LiTlOsBr6 [P-31c] by r2SCAN+rVV10 -> largest on-site spin moment (sphere-integrated) 1.20 μB
TaFeIr2 [P4/mmm] by r²SCAN -> largest on-site spin moment (sphere-integrated) 2.71 μB
Li2BaMnV2O8 [P-3] by r2SCAN+U -> largest on-site spin moment (sphere-integrated) 4.22 μB
stannite-type Cu2MnGeTe4 by r2SCAN+rVV10 -> largest on-site spin moment (sphere-integrated) 4.32 μB
ZrFeZn11 [C2/m] by r²SCAN -> largest on-site spin moment (sphere-integrated) 2.59 μB
K2InTiI6 [P1] by r2SCAN+U+rVV10 -> largest on-site spin moment (sphere-integrated) 0.99 μB
Zr4FeRu3 [P4/mmm] by r²SCAN -> largest on-site spin moment (sphere-integrated) 1.49 μB
Rb2Mo(IO3)6 [R-3] by r²SCAN -> largest on-site spin moment (sphere-integrated) 1.01 μB
YCrWO6 [Pna2_1] by r2SCAN+U -> largest on-site spin moment (sphere-integrated) 2.38 μB, mean spin splitting ⟨ΔEs⟩ of the filled bands (topmost 1 eV) 0.003 eV, average spin splitting in the lowest 1 eV of unoccupied states 0.007 eV, energy difference E_non-AM − EAM between the most stable non-altermagnetic and altermagnetic orders 0.8 meV per magnetic atom
Ni2FeSi [P4/mmm] by r²SCAN -> largest on-site spin moment (sphere-integrated) 2.67 μB
Ti6Pd5Sn [Cmmm] by r²SCAN -> largest on-site spin moment (sphere-integrated) 0.72 μB
Li2VO(P2O7) [P21/c] by r2SCAN+U -> largest on-site spin moment (sphere-integrated) 0.73 μB, energy difference E_non-AM − EAM between the most stable non-altermagnetic and altermagnetic orders -1.4 meV per magnetic atom
Co3U2O8 [Pnnm] by r2SCAN+U -> largest on-site spin moment (sphere-integrated) 2.56 μB, energy difference E_non-AM − EAM between the most stable non-altermagnetic and altermagnetic orders -0.5 meV per magnetic atom
FeCuZn3 [P2_1/m] by r²SCAN -> largest on-site spin moment (sphere-integrated) 2.79 μB
CoCd4Po5 [I-4] by r2SCAN+rVV10 -> largest on-site spin moment (sphere-integrated) 2.31 μB
Cu3O2(PO4) [Cmc2_1] by r²SCAN -> largest on-site spin moment (sphere-integrated) 0.67 μB, energy difference E_non-AM − EAM between the most stable non-altermagnetic and altermagnetic orders -4.2 meV per magnetic atom